According to DFT-r2SCAN, N substituting for S (site 3 of 4) in LiMoS2 (P-1) (1 in 24) has a net magnetic moment of the simulation cell (spin only) of 1 μ_B and a largest local magnetic moment (spin contribution) of 0.832 μ_B.
According to rev-vdW-DF2, a W substitutional on Au in In2Au (Fm-3m) (substitution level 1/8) has a N(E) within ~0.4 eV of EF of 0.400 states/eV per atom.
According to DFT-PBEsol, a neutral O vacancy (site 4 of 4) in Eu3GaO6 (Cmc21) (40-atom cell) has an avg. 1NN radial relaxation around the defect (+ outward, − inward) of 0.186 Å and a maximum change in position of a host atom of 0.232 Å.
According to PET-OMAD-S (machine-learned potential), Pt3Ba8S (R-3m) has a G_VRH of 18.81 GPa, an E_Hill of 43.46 GPa, a single-crystal elastic constant C11 of 32.91 GPa, a single-crystal elastic constant C12 of 12.58 GPa, a single-crystal elastic constant C13 of 4.49 GPa and a single-crystal elastic constant C33 of 92.79 GPa.
At the r²SCAN+rVV10 level, an Au substitutional on Cu (next to 7 Cu, 2 Ni and 3 Zn) in Zn4Cu7Ni (P-1) (substitution level 1/14) (remark: doubtful: it includes the strain energy of another functional's geometry) shows a substitution energy E_sub of -0.01 eV.
According to DFT-r2SCAN, the Nb3Ti3Ge2Si (10-10) surface (P-62m) (thickness t = 5.9 Å) has a vacuum work function of 3.93 eV.
At the DFT-HSE06 level, a Bi substitutional on Ge (site 2 of 2) in SnGe3O8 (C2) (substitution level 1/6) shows a substitution energy E_sub of 3.71 eV.
At the vdW-DF-cx level, Ta2CS2 (C2/m) shows a N(E) within ~0.4 eV of EF of 0.256 states/eV per atom.